DFT results

| Compound | Space group | Theory | Result |
|---|---|---|---|
| Sc2Rh4GaSn | R-3m | r2SCAN meta-GGA | main component Vzz of the EFG tensor at Sc 0.19 ×10²¹ V/m²; EFG asymmetry parameter η at the Sc site 0.00; absolute value of the nuclear quadrupole coupling constant of scandium 1.04 MHz; maximum scandium nuclear quadrupole resonance (NQR) frequency 0.222 MHz; main component Vzz of the EFG tensor at Ga -1.17 ×10²¹ V/m²; EFG asymmetry parameter η at the Ga site 0.00 |
| C7H6ClNO3S | P21/c | r²SCAN+rVV10 | atomic volume 11.0 A^3/atom |
| TiVS3 | R-3 | r2SCAN meta-GGA | ⟨V_Bader⟩(Ti) 9.0 Å^3; ⟨V_Bader⟩(V) 10.1 Å^3; ⟨V_Bader⟩(S) 23.1 Å^3 |
| Ti3WGa2 | P4/mmm | r2SCAN meta-GGA | N(EF) with SOC 0.48 per eV per atom |
| GeBr3Cl | Pmn21 | r²SCAN+rVV10 shifted to the HSE06 gap | refractive index along the a axis at 589 nm 1.87; refractive index for 589 nm light polarised parallel to the b-axis 1.83; refractive index for 589 nm light polarised parallel to the c-axis 1.88 |
| Ti3Pd4Zn2 | C2/m | r2SCAN meta-GGA | main component Vzz of the EFG tensor at Zn 0.79 ×10²¹ V/m²; EFG asymmetry parameter η at the Zn site 0.82; absolute value of the nuclear quadrupole coupling constant of zinc 2.34 MHz; maximum zinc nuclear quadrupole resonance (NQR) frequency 0.637 MHz |
| MnRhPt2 | Cmmm | r2SCAN meta-GGA | total magnetic moment per atom 0.00 Bohr magnetons per atom |
| Mg6AuSn | P4/mmm | r2SCAN meta-GGA | formation energy -0.23 eV per atom |
| Sc2Mg2Zr | I4/mmm | r2SCAN meta-GGA | atomic volume 23.5 A^3/atom |
| CoNi2Ga4 | I4/mmm | r2SCAN meta-GGA | ε2^inter(0.5 eV) 21; ε2^inter(0.75 eV) 17; ε2^inter(1 eV) 17; ε2^inter(1.25 eV) 11; ε2^inter(1.5 eV) 11; ε2^inter(2 eV) 13 |
| LaMgAg2 | Fm-3m | r2SCAN meta-GGA | ε2^inter(0.5 eV) 32; ε2^inter(0.75 eV) 29; ε2^inter(1 eV) 25; ε2^inter(1.25 eV) 18; ε2^inter(1.5 eV) 19; ε2^inter(2 eV) 13 |
| YRh2Pd3 | Cmmm | r2SCAN meta-GGA | ε2^inter(0.5 eV) 85; ε2^inter(0.75 eV) 55; ε2^inter(1 eV) 44; ε2^inter(1.25 eV) 36; ε2^inter(1.5 eV) 29; ε2^inter(2 eV) 22 |
| CaIrSi | P4/nmm | r2SCAN meta-GGA | elastic shear modulus 57.7 GPa; elastic modulus 140 GPa; Poisson's ratio 0.21; calculated density 7.33 g/cc; incompressibility K 68.2 GPa; universal anisotropy 1.7 |
| SrAuF6 | P-1 | r2SCAN meta-GGA | stiffness coefficient c45 0.2 GPa; stiffness coefficient c46 -5.7 GPa; stiffness coefficient c56 15.4 GPa |
| Y3Rh3Zn | Cmcm | r2SCAN meta-GGA | minimum Rh–Zn interatomic distance 2.55 Å; shortest Rh–Rh bond length 2.71 Å; minimum Y–Rh interatomic distance 2.82 Å |
| Mn4FeC2 | C2 | r2SCAN meta-GGA | formation energy 0.04 eV per atom |
| La6SnBi2Te3 | C2/m | r²SCAN+rVV10 | minimum La–Sn interatomic distance 3.20 Å; minimum La–Bi interatomic distance 3.26 Å; minimum La–Te interatomic distance 3.28 Å |
| SrTi2Nb2O6 | P4/mmm | r²SCAN+U | atomic volume 12.2 A^3/atom |
| ScNiZn5 | P4/mmm | r2SCAN meta-GGA | absolute value of the nuclear quadrupole coupling constant of nickel 1.43 MHz; maximum nickel nuclear quadrupole resonance (NQR) frequency 0.717 MHz |
| LiSrLa7Co2O16 | P1 | r²SCAN+U | electron occupation of the 5d subshell per lanthanum atom 1.2; VBM-referenced center of mass of the occupied La 5d partial DOS -2.36 eV; electron occupation of the 4f subshell per lanthanum atom 0.2; VBM-referenced center of mass of the occupied La 4f partial DOS -1.53 eV; electron occupation of the 3d subshell per cobalt atom 6.9; VBM-referenced center of mass of the occupied Co 3d partial DOS -3.52 eV |
| K2PuF7 | C2/c | r2SCAN meta-GGA | site-resolved magnetic moment (Pu) 2.72 Bohr magnetons |
| Y4PtSe2S | P2/m | r2SCAN meta-GGA | electron occupation of the 4d subshell per yttrium atom 2.1; Y 4d-band center vs. EF (occupied states) -3.22 eV; electron occupation of the 5d subshell per platinum atom 8.9; Pt 5d-band center vs. EF (occupied states) -3.74 eV; electron occupation of the 4p subshell per selenium atom 4.7; Se 4p-band center vs. EF (occupied states) -4.60 eV |
| TlAg3HfS4 | P-43m | HSE06 hybrid DFT | calculated Eg^dir 3.58 eV; calculated SOC-corrected band gap 2.80 eV; calculated direct band gap with SOC 3.44 eV |
| LuBiO4 | C2/c | r2SCAN meta-GGA | electron occupation of the 6p subshell per bismuth atom 1.1; VBM-referenced center of mass of the occupied Bi 6p partial DOS -4.03 eV; electron occupation of the 2p subshell per oxygen atom 4.9; VBM-referenced center of mass of the occupied O 2p partial DOS -2.13 eV |